DFT results

| compound | space group | case | experimental value | functional | remark | electron band mass [mₑ] |
|---|---|---|---|---|---|---|
| monoclinic ordered LaTa0.5Nb0.5O4 | P2 | at the lattice parameters of Lu2TaNbO8 | - | r2SCAN meta-GGA | - | 1.97 |
| rhombohedral ordered Ti0.5Zr0.5O2 | R-3m | at 20 GPa | - | LAK | doubtful | 1.87 |
| orthorhombic ordered W0.75Mo0.25S1.5Se0.5 | Imm2 | - | - | GFN1-xTB (tight binding) | - | 0.79 |
| MoO3 | - | 2D slab, in-plane εxx = εyy = -1.5% | - | PBE+SOC | doubtful: the result may have an error that comes from the set-up or the analysis | 0.45 |
| Ge3Si3N8 | R-3m | - | - | GGA-PBE | - | 0.33 |
| Sb2Te3 | Pnma | +2% biaxial strain in the (100) plane | - | DFT-LDA | doubtful | 0.10 |
| wurtzite CdSe | - | +1.2% biaxial strain parallel to (0001) | unstrained CdSe (P63mc): electron mass = 0.13 m_e (mean value) | LDA (VWN) | doubtful: the gap is so narrow that the bands may be inverted | 0.03 |
| GaAlInN3 | P3m1 | - | - | r2SCAN meta-GGA | - | 0.29 |
| monoclinic ordered Zr0.5Hf0.5O2 | P21 | - | - | GGA-PBE | - | 1.51 |
| wurtzite SiC | - | uniaxial strain ε = -2.25% along [11-20] | unstrained SiC (α, wurtzite, P63mc): electron mass = 0.6 m_e | GGA-PBE | - | 0.36 |
| ordered In0.75Ga0.25Se0.75S0.25 | - | 2D slab, in-plane εxx = εyy = +1.2% | - | GGA-PBE | - | 0.18 |
| rhombohedral ordered Ga0.5Al0.125In0.375As | R3m | - | - | SCAN | - | 0.04 |